At the r²SCAN level, Ca2Pd3O8 (C2/m) shows an average Bader volume per Ca atom of 12.5 Å^3, an average Bader volume per Pd atom of 11.2 Å^3 and an average Bader volume per O atom of 13.4 Å^3.
According to r2SCAN+rVV10, C$_{28}$H$_{22}$N$_2$O$_{18}$Sm$_2$ (P$\bar{1}$) has an average Bader volume per N atom of 11.8 Å^3, an average Bader volume per H atom of 4.4 Å^3, an average Bader volume per Sm atom of 14.5 Å^3, an average Bader volume per C atom of 9.2 Å^3 and an average Bader volume per O atom of 15.4 Å^3.